According to DFT (PBEsol), Nb<sub>2</sub>HfC<sub>3</sub> (P-3m1, #164) (wavelength: 633, thickness: 10) has an average C<sub>abs</sub>/V of a small sphere in water (λ = 400–700 nm) of 13.5 μm² per μm³, an average C<sub>abs</sub>/V of a small sphere in water (λ = 700–1350 nm) of 9.0 μm² per μm³ and an average interband ε<sub>2</sub> from 800 to 2500 nm of 28.2.